We ran DFT-PBEsol on InGaAl₂P₄ (Cm) and found that its heat of formation is -0.42 eV/atom.
When VPtS4 (P2/m) is calculated with DFT (LDA) (remark: doubtful: it includes the strain energy of another functional's geometry), the heat of formation is -0.66 eV/atom.